First-principles data

[LAK] Zr4Pt2NiPd (Pm, monoclinic): mean density of states in a window of roughly ±0.4 eV centred on EF = 0.725 states/eV per atom
[WC] (110)-oriented NbNi2Al3 surface (P4/mmm, tetragonal), film 6.0 angstroms in thickness: mean density of states in a window of roughly ±0.2 eV centred on EF = 0.651 states/eV per atom
[r2SCAN] Y3Cu2Ga9 (C2/m, monoclinic), Sn_Ga (6-fold site), 1-in-18 replacement: ΔE_sub = 0.52 eV
[PBEsol] B4AsP3 (P-43m): estimated Vickers hardness (empirical correlation) = 23.12 GPa, longitudinal wave velocity of the polycrystalline aggregate = 10.03 km s⁻¹, transverse wave speed cT in a polycrystalline solid = 6.487 km s⁻¹, Debye temperature (elastic) = 924.6 K
[HISS] (100)-oriented Rh4InSn6 surface (I-42m, tetragonal), film 10.3 angstroms in thickness: calculated bandgap = 0.00 eV
[TM] Ti4PdS8 (C2/m), Br substituting for S (site 1 of 3), 1 in 16: mean density of states in a window of roughly ±0.4 eV centred on EF = 0.436 states/eV per atom
[rev-vdW-DF2] ZrTiI5Br (Cm, monoclinic): mean density of states in a window of roughly ±0.4 eV centred on EF = 0.531 states/eV per atom, near-EF spin polarization = 48.13 %, mixing enthalpy with respect to Amm2 Zr2I5Br and Amm2 Ti2I5Br = -6.696 meV atom⁻¹
[PBEsol] La2AgSi, (010) film, about 9 Å thick (on the ordered crystal's own axes), with Au for the outermost Ag: avg. NN distance rNN = 2.876 angstrom, vertical height h between the lowest and highest atoms = 6.614 angstrom, nearest-neighbour distance from a substitution site to the rest of the slab = 2.853 angstrom
[PBEsol] ScRhCuSi2 (I-4m2, tetragonal), neutral Si_Cu, 25-atom cell, chemical potentials of the pure elements: formation energy E_f = 0.09 eV
[r2SCAN] Sc3Cu4Si4 (C2/m, monoclinic): lattice parameter a = 7.507 angstrom, lattice constant b = 13.03 angstrom, c-axis length = 3.941 angstrom
[r2SCAN] Ta4Mo2ZnGa3 (Amm2, orthorhombic) (remark: doubtful: the cell and its end members may not have kept one structure): mixing enthalpy with respect to P4/mbm Ta2MoGa2 and P4/mbm Ta2MoZn2 = -26.57 meV atom⁻¹
[HISS] TiRh8, thin (110)-oriented layer, ~11 Å thick ({100} of the parent cubic lattice), outermost Rh replaced by Pt: work function Φ = 5.26 eV
[rev-vdW-DF2] Pb4SnS5 (C2/m, monoclinic), neutral V_S (site 3 of 3), 30-atom cell, chemical potentials of the pure elements (remark: doubtful: it includes the strain energy of another functional's geometry): formation energy E_f = 2.16 eV
[HSE06+D3] MgS2C2O6F6 (R-3, rhombohedral): electron effective mass = 0.93 m_0
[LDA] Cr3Si-type Mo3Al, Si_Al, 1-in-8 replacement (remark: doubtful: it includes the strain energy of another functional's geometry): ΔE_sub = -0.28 eV
[DD-r2SCANH] MgHgZn4Te6 (Cm, monoclinic), neutral Hg_i, 36 atoms/cell (remark: doubtful: the step to a band edge, which was taken from another method's bands, may not hold here): calculated largest Eg near the Fermi energy = 1.739 eV, calculated HOMO-LUMO gap = 1.739 eV
[PET-MAD-S 1.6 (machine-learned potential)] Hf2Se3 (P2_1/m, monoclinic) (remark: without LO-TO splitting): highest-frequency Γ mode without LO–TO splitting = 235 1/cm
[PBEsol] (110)-oriented Ti2Te surface (I4/mmm, tetragonal), film 12.3 angstroms in thickness: calculated bandgap = 0.00 eV
[MACE-MPA-0 (machine-learned potential)] La3Y2ScO6 (C2/m, monoclinic): E_form = -2.98 eV atom⁻¹
[optB86b-vdW] (100)-oriented Li2HgSiSe4 surface (I-42m, tetragonal), film 14.3 angstroms in thickness: ionisation energy = 5.08 eV
[HSE06+BSE] GaN (P-6m2, hexagonal): BSE refractive index at 589 nm = 2.554; vs experiment: GaN (hexagonal, P63mc): refractive index = 2.4
[HSE12] (100)-oriented Cd3Zn3S4Se2 surface (C2, monoclinic), film 6.0 angstroms in thickness: E_vac − E_CBM = 3.40 eV
[r2SCAN] (11-20)-oriented Ta3TiC2Sn2 surface (P3m1, trigonal), film 4.8 angstroms in thickness: surface formation energy = 2.05 J m⁻²
[r2SCAN] Y2GeAs (Cmcm), (010) surface, 11.1 Å film: mean density of states in a window of roughly ±0.2 eV centred on EF = 0.392 states/eV per atom
[LDA] Y2Ir3GaSi4 (P-4m2, tetragonal), Cd_Ga, 1-in-4 replacement: mean density of states in a window of roughly ±0.4 eV centred on EF = 0.475 states/eV per atom
[MACE-MPA-0 (machine-learned potential)] Ir2In3 (P-3m1), (0001) surface, 11.0 Å film: surface formation energy = 0.98 J m⁻²
[HSE06] MgCd4Te5 (R3m, rhombohedral), S_Te (site 5 of 5), 1-in-20 replacement: ΔE_sub = -0.28 eV
[r2SCAN+SOC] ZrTaIr2 (P4/mmm, tetragonal): mean density of states in a window of roughly ±0.2 eV centred on EF = 0.721 states/eV per atom, mean Fermi velocity ⟨vF⟩ = 3.969 10⁵ m/s
[r2SCAN] AlB2As3 (I-4m2), (100) surface, 7.1 Å film: avg. NN distance rNN = 2.128 angstrom, film thickness (nucleus to nucleus) = 5.841 angstrom, smallest interatomic separation = 2.008 angstrom
[HSE06] SrMo2Si2C (P4/mmm, tetragonal), neutral H_i, 24 atoms/cell: mean density of states in a window of roughly ±0.4 eV centred on EF = 0.283 states/eV per atom
[PBEsol] (001)-oriented perovskite ErMnO3 surface, film 5.2 angstroms in thickness: avg. NN distance rNN = 1.933 angstrom, film thickness (nucleus to nucleus) = 4.238 angstrom, smallest interatomic separation = 1.817 angstrom
[r2SCAN] CoNi5 (P-6m2, hexagonal) (remark: without LO-TO splitting): highest-frequency Γ mode without LO–TO splitting = 304 1/cm